First-principles data

According to PET-OMat-S (machine-learned potential), a neutral vacant niobium site (Va$_\text{Nb}$) in Hf1 N4 Nb1 Ti2 [P3m1, #156] (supercell size: 32 atoms, reference: pure elements) has a defect formation energy of 3.02 eV. At the DFT (PBE) level, a neutral vacant oxygen site (Va$_\text{O}$) (site 1 of 3) in arsenic pentoxide (As$_{2}$O$_{5}$) [Fdd2, #43] (oxygen-rich, 28 atoms/cell) (remark: doubtful: it includes the strain energy of another functional's geometry) shows a defect formation energy of -0.04 eV. At the DFT (PBEsol) level, a neutral vacant indium site (Va$_\text{In}$) (site 1 of 2) in bixbyite indium oxide (indium-rich, 40 atoms/cell) (remark: doubtful) shows a defect formation energy of 9.17 eV. At the DFT-LDA level, a neutral Li interstitial in NiSi3P4 [I-42m] (32-atom cell, from the pure elements) shows a defect formation energy of 0.29 eV.